First-principles data

TM predicts that Co$_{10}$CrMoTi$_2$W$_2$ (Imm2) (remark: doubtful: it includes the strain energy of another functional's geometry) has a formation enthalpy of -0.04 eV per atom.
HSE06 predicts that the (010) surface plane of GaLaSe$_2$ (Pmc2$_1$) (11.6 Å film) has a calculated lowest direct bandgap of 1.490 eV.